We ran DFT-r2SCAN on an O atom (bonded to 2 In and 1 Ga; 2.35 Å from the defect) at interstitial H (charge -1; as a hydroxyl; nearest metals Ga at 2.4 Å, Ga at 2.5 Å, In at 2.6 Å, In at 2.9 Å and Ga at 3.3 Å) in amorphous In-Ga-Zn oxide (In:Ga:Zn = 3:2:1) (remark: not checked against measurements; a learned potential made the glass; metals trap two of the electrons, and in HSE06 such forms are almost never as stable as charge +1; without the cell's charged background, about 0.2 eV higher per unit of positive charge; with the core hole its sign may differ) and found that its initial-state O 1s core-level shift (CLS) from the mean O binding energy in the defect-free film is -0.82 eV and its defect-induced initial-state shift in the O 1s binding energy of the same atom is 0.10 eV.
We ran DFT-r2SCAN on an O atom (bonded to 3 Ga; 2.69 Å from the defect) at an O vacancy holding two H (charge 0; as two H on metals; the missing O was bonded to 3 Ga; nearest metals Ga at 1.8 Å, Ga at 1.9 Å, Ga at 2.0 Å, Ga at 2.8 Å and Ga at 3.2 Å) in am-Ga2O3 (remark: not checked against measurements; a learned potential made the glass; with the core hole its sign may differ) and found that its initial-state O 1s core-level shift (CLS) from the mean O binding energy in the defect-free film is 0.24 eV and its defect-induced initial-state shift in the O 1s binding energy of the same atom is -0.13 eV.
When an O atom (bonded to 3 Ga; 3.23 Å from the defect) at an O vacancy (charge 0; the missing O was bonded to 3 Ga; nearest metals Ga at 1.5 Å, Ga at 1.5 Å, Ga at 3.4 Å, Ga at 3.7 Å and Ga at 3.7 Å) in amorphous ternary oxide containing indium and gallium in a mole ratio of 1 to 5 is calculated with DFT-r2SCAN (remark: not checked against measurements; a learned potential made the glass; includes a lasting rearrangement of the glass; with the core hole its sign may differ), the initial-state O 1s core-level shift (CLS) from the mean O binding energy in the defect-free film is 0.06 eV and the defect-induced initial-state shift in the O 1s binding energy of the same atom is -0.24 eV.
We ran DFT-r2SCAN on an O atom (bonded to 2 Ga; to 3 Ga without the defect; 1.55 Å from the defect) at interstitial H (charge -1; as a hydroxyl; nearest metals Ga at 2.2 Å, Ga at 2.7 Å, Ga at 2.7 Å, Ga at 2.8 Å and In at 3.0 Å) in a-In–Ga–Zn–O with cation ratio In:Ga:Zn = 1:4:1 (remark: not checked against measurements; a learned potential made the glass; metals trap two of the electrons, and in HSE06 such forms are almost never as stable as charge +1; includes a lasting rearrangement of the glass; without the cell's charged background, about 0.2 eV higher per unit of positive charge; with the core hole its sign may differ) and found that its initial-state O 1s core-level shift (CLS) from the mean O binding energy in the defect-free film is -0.46 eV and its defect-induced initial-state shift in the O 1s binding energy of the same atom is -0.46 eV.